Calculated properties

amorphous phase of In-Ga-Zn-O with 2:3:1 cation stoichiometry, Zn atom (bonded to 4 O; 3.49 Å from the defect) at interstitial H (charge -1; as a hydroxyl; nearest metals Ga at 2.5 Å, In at 2.7 Å, Ga at 2.9 Å, In at 2.9 Å and Ga at 3.1 Å) by LAK on r2SCAN geometries (remark: such values missed their lab check; a learned potential made the glass; metals trap two of the electrons, and in HSE06 such forms are almost never as stable as charge +1) -> quadrupole coupling C_Q of ⁶⁷Zn 22.7 MHz
clean (110)-oriented In₀.₅Ga₀.₅As surface, Xe atom (no bond to the surface) of reacted XeF2 (split into Xe (with no bond to the surface), F (on Ga) and F (on As)), adsorbed at a surface density of 0.69 × 10¹⁴ per cm² by HSE06 ΔSCF on r2SCAN+rVV10 geometries (remark: its lab check passed, but had no case like this; the alloy is an ordered stand-in; other products may be lower) -> core-level Xe 3d5/2 binding energy (from the vacuum level of the adsorbate-free surface, calibrated to one measured line) 675.13 eV
Mo(CO)₆ adsorbed on the bare (111) facet of Al, adsorbed as the whole molecule, 0.91 per square nanometre by r2SCAN+rVV10 (remark: at best metastable, as a reacted form is lower in r2SCAN+rVV10) -> work function change on adsorption -0.11 eV
near-interface V_Al, SiO₂ on the polar faces of Al₀.₂₅Ga₀.₇₅N, 5.8 Å into the Al0.25Ga0.75N from interface 1, the metal face, (0001), of Al0.25Ga0.75N against SiO2, at a site bonded to 4 N, Fermi level at the VBM of Al0.25Ga0.75N, against fcc Al by DFT-r2SCAN (remark: one site in one model; the defect moves or rebonds away from this site; not converged with the cell's size; not checked against measurements) -> formation energy (charge +2) 8.67 eV
single Sr atom on free-standing monolayer 1H-MoS₂ doped with O at both S sites of one column, adatom binding site, substrate supercell of 81 atoms by HSE06+rVV10 on r2SCAN+rVV10 geometries (remark: the spin state depends on the k-mesh) -> highest filled level relative to the vacuum (on the atom's side) -3.56 eV, lowest empty level relative to the vacuum (on the atom's side) -3.09 eV
diamond cubic silicon (space group No. 227), pair made of a F interstitial defect and S on a lattice site (Fᵢ–S_Si), charge 0, spin 1/2, about Cs symmetry, nucleus: Si with 1 F at 1.62 Å and 3 Si at 2.32 to 2.33 Å, 4.42 Å from the atom with the most spin by r2SCAN on HSE06 geometries (remark: probably depends on the cell's size; sensitive to the k-mesh) -> net spin on the atom (in its Voronoi cell) 0.021 electrons
3C-silicon carbide (space group No. 216), In at the C position (In_C), net charge: +2, number of unpaired electrons: 3 by r2SCAN + T-matrix (remark: not checked against measurements; the defect's scattering is probably a little low; a charged defect's resonance can depend on the cell's size; leaves out scattering by the defect's spin or reorientation) -> lowest resonant phonon-scattering frequency (sharp or broad, from the scattering phase shifts) 3.0 THz
C (space group Fd-3m), Mg on C's site next to S on C's site, charge -1, spin 1/2, about Cs symmetry, nucleus: C with 4 C at 1.47 to 1.57 Å, 2.89 Å from the atom with the most spin, mean of 2 alike by PBEsol on HSE06 geometries (remark: this charge is never the stable one; probably depends on the cell's size) -> isotropic ¹³C hyperfine coupling a 31.9 MHz, axial ¹³C hyperfine coupling b (A∥ = a + 2b) 0.34 MHz, net spin on the atom (in its Voronoi cell) 0.006 electrons
cleavage of Si₂H₆* to 2 SiH₃* on Si-terminated C54-TiSi₂(111) at 10.3 CH₃ nm⁻² precoverage, periodic surface cell of 1.36 square nanometres by RPBE//rev-vdW-DF2 (remark: the surface itself rearranges; the layer rearranges into a lower form than its reference; an adsorbed state may be short-lived; the layer has a lower arrangement that the search missed; the barrier may be too high, as the path starts above the reactants' lowest state; the program warned about an electronic state; counts from the reactant's rearranged layer; the top may be too high, as its layer is in a higher form than the reactant's; may include a further rebuilding of the surface; the barrier may be too low, as DFT didn't follow the whole path; the reactant is unbound in this method, so this means little) -> activation barrier from the adsorbed reactant 3.45 eV
near-interfacial oxygen vacancy in the GeO₂/Ge(111) system, d = 2.3 Å from interface 1 into a-GeO₂, local coordination 2 × Ge by TASK (remark: one site in one model; one charge is only metastable; the same calculation in HSE06 missed its lab check) -> transition level above valence band of Ge (+2/+1) -0.72 eV, transition level above valence band of Ge (+2/0) -1.11 eV, transition level above valence band of Ge (+1/0) -1.49 eV
adsorbate-free GaN(10-10), reaction Ga(CH3)3(g) → Ga(CH3)2* + CH3* (dissociative adsorption; Ga(CH3)2 goes to the N atom and CH3 to the B atom) at two bonded surface atoms (bare B and bare N), 1.32 nm² simulation cell by r2SCAN+rVV10 -> length of the new Ga-N bond in the product 1.94 Å, length of the new C-B bond in the product 1.62 Å
amorphous phase of In-Ga-Zn-O with 2:1:3 cation stoichiometry, O atom (bonded to 1 In, 1 Ga and 1 Zn; 3.72 Å from the defect) at interstitial H (charge -1; as a hydroxyl; nearest metals In at 2.5 Å, In at 2.5 Å, Zn at 2.9 Å, In at 2.9 Å and Zn at 3.0 Å) by HSE06 on r2SCAN geometries (remark: such values missed their lab check; a learned potential made the glass; metals trap two of the electrons, and in HSE06 such forms are almost never as stable as charge +1; includes a lasting rearrangement of the glass) -> quadrupole coupling C_Q of ¹⁷O 4.37 MHz
amorphous In-Ga-Zn oxide (In:Ga:Zn = 2:1:2), Zn atom (bonded to 4 O; 3.64 Å from the defect) at an O vacancy with one H 3.5 Å away (charge -1; as H on metal; the missing O was bonded to 1 In, 1 Ga and 1 Zn; the metals nearest to the vacant site are Zn at 1.7 Å, In at 1.9 Å, In at 2.4 Å, Zn at 3.3 Å and In at 3.4 Å) by LAK on r2SCAN geometries (remark: such values missed their lab check; a learned potential made the glass; it may ionize in a larger cell; metals trap two of the electrons, and in HSE06 such forms are almost never as stable as charge +1) -> quadrupole coupling C_Q of ⁶⁷Zn 26.2 MHz
gaseous ZrCl(OMe)3, name: chlorotrimethoxozirconium by binary-encounter-Bethe (BEB) theory on Hartree-Fock orbitals with an ωB97M-V threshold (remark: not checked against measurements) -> electron-impact ionization rate coefficient (Maxwellian electrons, kT = 2 eV) 2.7e-16 m³/s, electron-impact ionization rate coefficient (Maxwellian electrons, kT = 3 eV) 2.7e-15 m³/s, electron-impact ionization rate coefficient (Maxwellian electrons, kT = 5 eV) 2e-14 m³/s
reaction NH₃* + F* → NH₂* + HF* on Ni/Si-terminated NiSi(010) (axes b < a < c) by harmonic transition-state theory on rev-vdW-DF2 (remark: this method missed its lab check on barriers) -> log10 of the forward rate constant in s⁻¹ (200 °C, per site at unit coverages) -1.8, log10 of the forward rate constant in s⁻¹ (300 °C, per site at unit coverages) 1.1, log10 of the forward rate constant in s⁻¹ (400 °C, per site at unit coverages) 3.3, log10 of the backward rate constant in s⁻¹ (300 °C, per site at unit coverages) 12.5
HF₂⁻-induced rupture of the Ge–Ge bond in the model germanium cluster GeH(OH)₂-GeH₃ in water with NH₄⁺ present, 1 M pre-complexed etchant, +3 explicit H2O, associative route by ωB97M-V/SMD//B3LYP-D4 (remark: this method missed its lab check; ωB97M-V's barriers for Ge and SiGe are far above those from measured etch rates) -> gas-phase electronic part of the Gibbs energy barrier at 25 °C 60.6 kJ/mol, continuum solvation part of the Gibbs energy barrier at 25 °C 12.2 kJ/mol, zero-point part of the Gibbs energy barrier at 25 °C 5.8 kJ/mol, thermal enthalpy part of the Gibbs energy barrier at 25 °C -1.7 kJ/mol, entropic (-TΔS) part of the Gibbs energy barrier at 25 °C 55.8 kJ/mol
Y substituting for Hf at the (011) twin boundary in monoclinic HfO₂, solute on the Hf sublattice 2.2 Å from the boundary plane, charge state -1, coverage one atom per 1.13 nm² by DFT-r2SCAN (remark: not checked against measurements; no finite-size charge correction; the two grains differ in potential) -> segregation energy from a substitutional site in bulk HfO2 (negative if bound) -0.52 eV
hydroxylated β-Ga₂O₃(010) (5.8 terminal OH/nm², 5.8 bridging OH/nm²), Mg atom (in C5H5Mg; bonded to 5 C, and to 3 O of the surface) of the adsorbed product of the step O-H* + MgCp2 → O-Mg(C5H5)* + CpH, adsorbed at a surface density of 0.73 × 10¹⁴ per cm² by r2SCAN+rVV10 (remark: the product may have lower forms) -> shortest bond length Mg-C 2.37 Å, longest bond length Mg-C 2.46 Å, shortest bond length Mg-O (to the surface) 1.98 Å, longest bond length Mg-O (to the surface) 2.10 Å, height above the adsorbate-free surface's top heavy atom 0.1 Å
the reaction NH2NH* → NHNH* + H* on Ir(100) by rev-vdW-DF2 -> N-H distance in the transition state (breaking bond) 1.39 Å, magnitude of the transition state's imaginary frequency (rigid slab) 1154 cm-1, net Bader charge on the adsorbate in the transition state -0.30 e, zero-point correction to the forward barrier -0.19 eV
α-gallium nitride, pair made of S at the N position and F at the N position (S_N–F_N), M_tot = 0 μ_B at q = +3, M_tot = 1 μ_B at q = +2, metastable state at q = +3 by HISS (remark: one charge is never the lowest (negative U); the pair isn't bound at some charges; one vibration describes it poorly; such barriers missed their lab check, and real ones can be far lower) -> classical capture barrier from the configuration-coordinate curves (hole capture at charge +2) 0.23 eV
Ge–O bond-breaking reaction in acid hydrolysis of SiGe oxide with H₃O⁺(aq), modeled by the GeF₃-OSiH₃ cluster, associative attack at 1 molar etchant, with 3 more water molecules included explicitly by r2SCAN-D4/SMD//B3LYP-D4 (remark: this method missed its lab check; the change with temperature is unreliable) -> log10 of the Eyring rate per bond in s⁻¹ (80 °C, 1 mol/L of etchant) 5.3, log10 of the Eyring rate per bond in s⁻¹ (160 °C, 1 mol/L of etchant) 4.9
(100) germanium with a 2×1 dimer reconstruction and every dimer atom singly H-terminated, etch step (*Ge)2(*GeH)GeH + Br(g) → (*Ge)2(*GeH)Ge• + HBr(g) (Br• taking H), lateral cell size: 1.28 nm² by HSE06-D3(BJ)//r2SCAN+rVV10 with a ωB97M-V cluster correction (remark: not checked against measurements; the path is probably at a poor site; without the halogen atom's spin-orbit coupling) -> reaction energy (from the separated reactants to the separated products) -0.70 eV, reaction energy (from the separated reactants to the adsorbed products, before desorption) -0.92 eV
a 3-atom Fe cluster on bare AlN(10-10), lowest heaped or upright form by r2SCAN+rVV10 (remark: the heaped form may be barely stable, or a saddle) -> shortest Fe-Fe distance within the cluster 2.30 Å, shortest distance to a surface N atom 2.06 Å, net Bader charge on the cluster -0.06 e, net Hirshfeld spin moment on the cluster 10.0 μB, adhesion energy against the free cluster frozen in this shape (positive if bound) 4.41 eV
cleavage of HCOOH* into CHOH* and O* on the (111) face of rhodium predosed with 2.5 Me-amd per square nanometre, 1.57 nm² cell, Me-amd: N,N'-dimethylacetamidinate by r2SCAN+rVV10//rev-vdW-DF2 (remark: the same calculation in rev-vdW-DF2 missed its lab check on clean surfaces' barriers; the barrier may be too high, as the path starts above the reactants' lowest state; any barrier to entering the layer is left out; the slab's lower magnetic state isn't used) -> energy of the transition state relative to the gas-phase reactant -0.02 eV